Simulation summary

According to PBEsol, ordered Mo<sub>0.5</sub>W<sub>1.5</sub>Ta in Amm2, #38 has a lowest zone-center optical phonon frequency (negative if imaginary) of 119.8 cm-1, a λ<sub>e</sub>-ph of 0.196 and an electronic mean free path ℓ at 300 K of 22.45 nm.

According to PBEsol, Cd<sub>3</sub>HgSe<sub>2</sub>Te<sub>2</sub> in Amm2, #38 has a lowest zone-center optical phonon frequency (negative if imaginary) of 22.38 cm-1, an average lattice thermal conductivity at 300 K of 1.758 W/m-K and an average lattice thermal conductivity of the isotopically pure crystal at 300 K of 1.769 W/m-K.

At the r²SCAN level, La<sub>6</sub>TeS<sub>12</sub> in R-3, #148 shows a lowest zone-center optical phonon frequency (negative if imaginary) of 59.83 cm-1.

At the MACE-MPA-0 (machine-learned potential) level, YSc2InN4 in P4/mmm (+2% biaxial strain in the (001) plane) shows a lowest zone-center optical phonon frequency (negative if imaginary) of -128.2 cm-1.